DFT results

When Mg at the Σ3 (111)[1-10] symmetric tilt grain boundary in fcc Al (most stable site, one solute atom per 0.83 nm²) is calculated with r2SCAN meta-GGA, the solute-to-nearest-Al distance for the Mg solute is 2.85 angstrom, the Mg solute charge from Bader analysis is 1.55 e and the Voronoi volume VV of solute Mg is 16.6 Å³.

We ran r2SCAN meta-GGA on Mg_Sc at the Σ5 (210)[001] STGB in L1₂ Al3Sc (optimal segregation site, A = 1.12 nm² per solute atom) and found that its solute-to-nearest-Al distance for the Mg solute is 2.90 angstrom, its solute-to-nearest-Sc distance for the Mg solute is 3.90 angstrom and its Voronoi volume VV of solute Mg is 20.8 Å³.